film of chalcopyrite CuInTe2(103) on chalcopyrite AgAlTe2(103), fit 2 | DFT-HSE06 (remark: not checked against measurements) | valence offset (film less substrate): 0.46 eV | conduction offset (film less substrate): -0.67 eV
film of cubic Ge(100) on tetragonal Sr3Ti2O7(001) | r2SCAN+rVV10 with HSE06 band edges | valence offset (film less substrate): 3.58 eV | conduction offset (film less substrate): 0.80 eV
film of cubic BAs(110) on cubic SrCl2(111) | r2SCAN+rVV10 with HSE06 band edges | valence offset (film less substrate): 3.37 eV | conduction offset (film less substrate): -1.52 eV
P-31m InSiTe3(0001) on P63/mmc MoTe2(0001) | r2SCAN+rVV10 with HSE06 band edges | valence offset (film less substrate): -0.30 eV | conduction offset (film less substrate): -0.63 eV
film of zinc-blende ZnTe(110) on tetragonal ZrO2(100) | r2SCAN+rVV10 with HSE06 band edges | valence offset (film less substrate): 2.94 eV | conduction offset (film less substrate): -0.72 eV
Pnma Sr2Sn(001) on F-43m ZnS(100) | r2SCAN+rVV10 with HSE06 band edges | valence offset (film less substrate): 1.93 eV | conduction offset (film less substrate): -0.95 eV
P-4m2 InGaP2(112) [zincblende (110)] on F-43m HoAuSn(110) | r2SCAN+rVV10 with HSE06 band edges (remark: 4f levels left out) | valence offset (film less substrate): -1.10 eV | conduction offset (film less substrate): 0.64 eV
film of orthorhombic MoO3(100) on tetragonal CdZnTe2(100) [zincblende (110)] | r2SCAN+rVV10 with HSE06 band edges | valence offset (film less substrate): -3.13 eV | conduction offset (film less substrate): -1.46 eV
film of 4H SiC(10-10) on orthorhombic Cs2P3(001) | r2SCAN+rVV10 with HSE06 band edges | valence offset (film less substrate): -1.74 eV | conduction offset (film less substrate): 0.01 eV
film of cubic CdS(100) on cubic CdSe(100), fit 4 | r2SCAN+rVV10 with HSE06 band edges | valence offset (film less substrate): -0.51 eV
film of cubic GeTe(111) on trigonal SnS2(0001) | r2SCAN+rVV10 with HSE06 band edges | valence offset (film less substrate): 2.32 eV | conduction offset (film less substrate): 0.31 eV
film of hexagonal BN(0001) on hexagonal Na3P(0001) | r2SCAN+rVV10 with HSE06 band edges | valence offset (film less substrate): -3.56 eV | conduction offset (film less substrate): 0.80 eV